crystal	case	theory	remark	¹⁷O C_Q [MHz]	quadrupolar asymmetry parameter η_Q
am-InGaZnO4	O atom (bonded to 2 In and 1 Ga; to 2 In, 1 Ga and 1 Zn without the defect; 2.63 Å from the defect) at an O vacancy (charge 0; the missing O was bonded to 2 Ga and 1 Zn; nearest metals In at 2.1 Å, Zn at 2.1 Å, Ga at 2.2 Å, Ga at 2.9 Å and In at 3.2 Å)	r²SCAN	such values missed their lab check; a learned potential made the glass	4.17	0.19